First-principles data

amorphous InGaZnO4 (cooled at 3 K/ps), Zn atom (bonded to 5 O; 3.16 Å from the defect) at interstitial H (charge +1; as a hydroxyl; nearest metals Ga at 2.4 Å, Zn at 2.5 Å, In at 2.6 Å, In at 3.1 Å and Zn at 3.1 Å)
functional: r2SCAN
remark: not checked against measurements; a learned potential made the glass; without the cell's charged background, about 0.2 eV higher per unit of positive charge; with the core hole its sign may differ
initial-state Zn 1s core-level shift (CLS) from the mean Zn binding energy in the defect-free film: 0.30 eV
initial-state contribution to the Zn 1s binding energy shift, referenced to the same atom with no defect present: 0.13 eV

amorphous In-Ga-Zn-O (In:Ga:Zn = 1:1:4), Zn atom (bonded to 4 O; 3.72 Å from the defect) at an O vacancy holding one H (charge -1; as H on metal; the missing O was bonded to 2 Ga and 2 Zn; nearest metals Zn at 1.3 Å, Ga at 1.9 Å, Ga at 2.4 Å, Zn at 2.5 Å and Zn at 2.9 Å)
functional: r2SCAN
remark: not checked against measurements; a learned potential made the glass; metals trap two of the electrons, and in HSE06 such forms are almost never as stable as charge +1; without the cell's charged background, about 0.2 eV higher per unit of positive charge; with the core hole its sign may differ
initial-state Zn 1s core-level shift (CLS) from the mean Zn binding energy in the defect-free film: 0.28 eV
initial-state contribution to the Zn 1s binding energy shift, referenced to the same atom with no defect present: 0.22 eV

amorphous gallium-zinc oxide (1:5 Ga:Zn), Zn atom (bonded to 4 O; 3.19 Å from the defect) at interstitial H (charge -1; as H on metal; nearest metals Zn at 1.6 Å, Zn at 1.6 Å, Zn at 2.8 Å, Zn at 2.9 Å and Zn at 3.2 Å)
functional: r2SCAN
remark: not checked against measurements; a learned potential made the glass; usually not the lowest form at this charge; includes a lasting rearrangement of the glass; without the cell's charged background, about 0.2 eV higher per unit of positive charge; with the core hole its sign may differ
initial-state Zn 1s core-level shift (CLS) from the mean Zn binding energy in the defect-free film: -0.43 eV
initial-state contribution to the Zn 1s binding energy shift, referenced to the same atom with no defect present: -0.18 eV

amorphous indium-zinc oxide (1:5 In:Zn), Zn atom (bonded to 4 O; 3.45 Å from the defect) at interstitial H (charge +1; as a hydroxyl; nearest metals Zn at 2.3 Å, Zn at 2.4 Å, Zn at 2.6 Å, Zn at 2.7 Å and Zn at 2.8 Å)
functional: r2SCAN
remark: not checked against measurements; a learned potential made the glass; includes a lasting rearrangement of the glass; without the cell's charged background, about 0.2 eV higher per unit of positive charge; with the core hole its sign may differ
initial-state Zn 1s core-level shift (CLS) from the mean Zn binding energy in the defect-free film: -0.02 eV
initial-state contribution to the Zn 1s binding energy shift, referenced to the same atom with no defect present: 0.05 eV

amorphous In-Ga-Zn-O (In:Ga:Zn = 5:1:3), Zn atom (bonded to 3 O; to 4 O without the defect; 3.83 Å from the defect) at an O vacancy holding one H (charge -1; as H on metal; the missing O was bonded to 4 In; nearest metals In at 1.7 Å, In at 1.8 Å, In at 2.2 Å, In at 2.4 Å and Zn at 3.2 Å)
functional: r2SCAN
remark: not checked against measurements; a learned potential made the glass; it may ionize in a larger cell; metals trap two of the electrons, and in HSE06 such forms are almost never as stable as charge +1; without the cell's charged background, about 0.2 eV higher per unit of positive charge; with the core hole its sign may differ
initial-state Zn 1s core-level shift (CLS) from the mean Zn binding energy in the defect-free film: 0.52 eV
initial-state contribution to the Zn 1s binding energy shift, referenced to the same atom with no defect present: 0.25 eV

amorphous gallium-zinc oxide (1:1 Ga:Zn), Zn atom (bonded to 5 O; to 4 O without the defect; 2.38 Å from the defect) at interstitial H (charge -1; as a hydroxyl; nearest metals Zn at 2.4 Å, Zn at 2.5 Å, Ga at 2.6 Å, Ga at 2.8 Å and Zn at 3.0 Å)
functional: r2SCAN
remark: not checked against measurements; a learned potential made the glass; metals trap two of the electrons; includes a lasting rearrangement of the glass; without the cell's charged background, about 0.2 eV higher per unit of positive charge; with the core hole its sign may differ
initial-state Zn 1s core-level shift (CLS) from the mean Zn binding energy in the defect-free film: -0.37 eV
initial-state contribution to the Zn 1s binding energy shift, referenced to the same atom with no defect present: -0.44 eV

amorphous In-Ga-Zn-O (In:Ga:Zn = 1:3:6), Zn atom (bonded to 4 O; 3.59 Å from the defect) at an O vacancy holding one H (charge -1; as H on metal; the missing O was bonded to 2 Ga and 2 Zn; nearest metals Zn at 1.8 Å, Zn at 2.2 Å, Ga at 2.7 Å, Ga at 3.1 Å and Ga at 3.4 Å)
functional: r2SCAN
remark: not checked against measurements; a learned potential made the glass; it may ionize in a larger cell; metals trap two of the electrons, and in HSE06 such forms are almost never as stable as charge +1; without the cell's charged background, about 0.2 eV higher per unit of positive charge; with the core hole its sign may differ
initial-state Zn 1s core-level shift (CLS) from the mean Zn binding energy in the defect-free film: -0.20 eV
initial-state contribution to the Zn 1s binding energy shift, referenced to the same atom with no defect present: -0.16 eV

amorphous gallium-zinc oxide (1:2 Ga:Zn), Zn atom (bonded to 4 O; 4.00 Å from the defect) at an O vacancy holding two H (charge 0; as two H on metals; the missing O was bonded to 1 Ga and 3 Zn; nearest metals Zn at 2.0 Å, Ga at 2.2 Å, Zn at 2.3 Å, Zn at 2.3 Å and Ga at 3.3 Å)
functional: r2SCAN
remark: not checked against measurements; a learned potential made the glass; with the core hole its sign may differ
initial-state Zn 1s core-level shift (CLS) from the mean Zn binding energy in the defect-free film: 0.14 eV
initial-state contribution to the Zn 1s binding energy shift, referenced to the same atom with no defect present: 0.10 eV

amorphous indium-zinc oxide (1:3 In:Zn), Zn atom (bonded to 4 O; to 5 O without the defect; 3.85 Å from the defect) at an O vacancy (charge +2; the missing O was bonded to 4 Zn; nearest metals Zn at 1.5 Å, Zn at 1.9 Å, Zn at 2.8 Å, Zn at 2.9 Å and Zn at 3.0 Å)
functional: r2SCAN
remark: not checked against measurements; a learned potential made the glass; includes a lasting rearrangement of the glass; without the cell's charged background, about 0.2 eV higher per unit of positive charge; with the core hole its sign may differ
initial-state Zn 1s core-level shift (CLS) from the mean Zn binding energy in the defect-free film: 0.61 eV
initial-state contribution to the Zn 1s binding energy shift, referenced to the same atom with no defect present: 0.44 eV

amorphous In-Ga-Zn-O (In:Ga:Zn = 1:4:1), Zn atom (bonded to 3 O; to 4 O without the defect; 2.55 Å from the defect) at an O vacancy (charge +2; the missing O was bonded to 1 In, 1 Ga and 1 Zn; nearest metals Ga at 2.4 Å, Zn at 2.6 Å, In at 2.6 Å, Ga at 2.8 Å and Ga at 2.9 Å)
functional: r2SCAN
remark: not checked against measurements; a learned potential made the glass; without the cell's charged background, about 0.2 eV higher per unit of positive charge; with the core hole its sign may differ
initial-state Zn 1s core-level shift (CLS) from the mean Zn binding energy in the defect-free film: 0.46 eV
initial-state contribution to the Zn 1s binding energy shift, referenced to the same atom with no defect present: 0.96 eV